| crystal | space group | system | functional | remark | result |
|---|---|---|---|---|---|
| CdCl2-type CoCl$_2$ | R$\bar{3}$m, no. 166 | two-dimensional crystal, N = 3 layers | r2SCAN+rVV10 | - | magnetic moment 1.00 μB per atom |
| β-AuSe(010) surface | C2/m, no. 12 | film 7.5 angstroms in thickness | DFT (r2SCAN) | doubtful: the gap is so narrow that the bands may be crossed or inverted | calculated smallest direct gap 0.122 eV |
| monoclinic CrCl$_3$ | - | two-dimensional crystal, N = 2 layers | rev-vdW-DF2 | - | magnetic moment 0.75 μB per atom |
| GaAl$_2$In$_3$Se$_6$ | Cm, no. 8 | - | PBE+D3(BJ) | - | mean distance from Ga to its 4 nearest neighbours 2.609 Å; mean distance from Al to its 4 nearest neighbours 2.533 Å |